HfW3Mo4N8 (Pm)
functional: GGA-PBEsol
electronic density of states near the Fermi level (within about 0.4 eV): 0.387 states/eV per atom

Ti2NbN3 (Immm), tungsten at the titanium position (W_Ti), 25% W doping, -2% biaxial strain in the (010) plane
functional: r²SCAN
electronic density of states near the Fermi level (within about 0.4 eV): 0.359 states/eV per atom

Co2AlSi2 (P-3m1), magnesium at the silicon position (Mg_Si), Mg doping level: 25%
functional: N12
electronic density of states near the Fermi level (within about 0.4 eV): 0.631 states/eV per atom

Ba2Ir3O8 (C2/m), (110) surface plane, 5.6-Å-thick slab
functional: GGA-PBEsol
electronic density of states near the Fermi level (within about 0.2 eV): 0.529 states/eV per atom

Zn3SSeTe (Pm), neutral selenium vacancy (V_Se) (site 1 of 2), relative to the pure elements, supercell of 24 atoms
functional: AM05
remark: doubtful: it includes the strain energy of another functional's geometry
formation enthalpy: 3.5 eV

WMoGe2Si2 (P4/mmm), (110) surface plane, 6.9-Å-thick slab
functional: r2SCAN+SOC
electronic density of states near the Fermi level (within about 0.2 eV): 0.692 states/eV per atom

MgO (Fm-3m), germanium at the magnesium position (Ge_Mg), 1 out of 27
functional: PBE0
computed width of the largest electronic gap close to E_F: 4.605 eV
computed E_LUMO − E_HOMO: 4.605 eV
observed: undoped MgO (Fm-3m): band gap 7.8 eV (direct)

Mg2ZnCdS3Se (Amm2)
functional: GGA-PBEsol
conduction-band effective mass: 0.19 mₑ

CrPt5, (010)-cut slab, thickness: approx. 12 Å
functional: PBEsol+SOC
electronic density of states near the Fermi level (within about 0.2 eV): 1.257 states/eV per atom
largest on-site spin moment: 2.393 Bohr magnetons
largest absolute orbital contribution to an atom's magnetic moment: 0.131 Bohr magnetons

Ca2Zn3Ge (Pmc21), (010) surface, 7.7 Å film
functional: LDA
remark: doubtful: it includes the strain energy of another functional's geometry
surface energy γ: 1.4 J/m^2

RbZn2BO3Br2 (R32), gallium at the zinc position (Ga_Zn), 1 out of 8
functional: r²SCAN
remark: doubtful: the result may have an error that comes from the set-up or the analysis
largest on-site spin moment: 0.203 Bohr magnetons

Cd4Zn2S3Te3 (P1), gold at the cadmium position (Au_Cd) (site 3 of 4), 1 out of 8
functional: GGA-PBEsol
substitution energy: 1.7 eV

GdP5 (P2_1/m), lanthanum at the gadolinium position (La_Gd), 1 out of 6
functional: r²SCAN
net magnetic moment of the simulation cell (spin only): 35 Bohr magnetons
largest on-site spin moment: 7.070 Bohr magnetons

Sr2ZnGa4Ge3 (P-4m2), neutral zinc-on-germanium antisite (Zn_Ge) (5-fold site), relative to the pure elements, supercell of 30 atoms
functional: GGA-PBEsol
remark: doubtful
formation enthalpy: 0.0 eV

2H-TaS2, tin at the sulfur position (Sn_S), Sn doping level: 2.78%
functional: optPBE-vdW
remark: doubtful: the cells may differ in a second way, such as a distortion that only some of them made, so their differences needn't come from the stated change
electronic density of states near the Fermi level (within about 0.4 eV): 0.519 states/eV per atom

Li3CuAgO4 (Cm)
functional: AM05
remark: doubtful: the cell and its end members may not have kept one structure
alloy formation enthalpy from the C2/m parent compounds Li3Cu2O4 and Li3Ag2O4: 18.00 meV/atom

Nb3S4 (P6_3/m), titanium at the niobium position (Ti_Nb), 1 out of 12
functional: GGA-PBEsol
electronic density of states near the Fermi level (within about 0.4 eV): 0.414 states/eV per atom

Zn3GaO4 (I-42m), neutral gallium-on-zinc antisite (Ga_Zn) (site 2 of 2), supercell of 32 atoms
functional: r2SCAN+D4
electronic density of states near the Fermi level (within about 0.4 eV): 0.116 states/eV per atom

BaVS2O8 (R-3), neutral S vacancy, 36-atom cell
functional: TASK
net magnetic moment of the simulation cell (spin only): 3.001 Bohr magnetons
largest on-site spin moment: 1.210 Bohr magnetons

W2Mo3S5Se5 (Cm), two-dimensional structure, 1 monolayer
functional: vdW-DF2
remark: doubtful: it includes the strain energy of another functional's geometry
formation enthalpy: -0.6 eV per atom

SrCaAu2Ga2 (P-3m1), (11-20) surface plane, 4.6-Å-thick slab
functional: HSE06
remark: doubtful
electronic density of states near the Fermi level (within about 0.2 eV): 0.537 states/eV per atom

Mg4Au2Zn (R-3m), aluminum at the zinc position (Al_Zn), 1 out of 7
functional: GGA-PBEsol
electronic density of states near the Fermi level (within about 0.4 eV): 0.292 states/eV per atom

Ga3AlP3As (Pm), neutral gallium-on-phosphorus antisite (Ga_P) (next to 2 Al and 2 Ga), supercell of 32 atoms
functional: HSE06
computed width of the largest electronic gap close to E_F: 1.039 eV
computed E_LUMO − E_HOMO: 0.148 eV

Zr3AlS (Cmcm), neutral aluminum-on-sulfur antisite (Al_S), supercell of 30 atoms
functional: GGA-PBEsol
electronic density of states near the Fermi level (within about 0.4 eV): 0.704 states/eV per atom